DFT results

compound; space group; system; method; remark; density of states within about 0.4 eV of the Fermi level [states/eV per atom]
TiCoSi; P-62m; Ni substituting for Co, 1 in 9; r2SCAN+rVV10; -; 0.624
ZrPdCuIn; F-43m, no. 216; -; DFT (PBEsol); -; 0.423
Ru3RhAl4; Fmmm, no. 69; -; DFT (PBEsol); doubtful; 0.589
L12-ordered Au3Cu; -; -; LDA (VWN); -; 0.298